When a free-standing 1.13 nm thick (111) film of Pt in Fm-3m (5 atomic layers, with 7.5 N atoms/nm² adsorbed in an ordered layer on the top face) is calculated with r²SCAN on rescaled PBEsol geometries (remark: not checked against measurements), the adsorption energy per N atom relative to ½ N₂ (negative = bound, no ZPE) is 0.70 eV.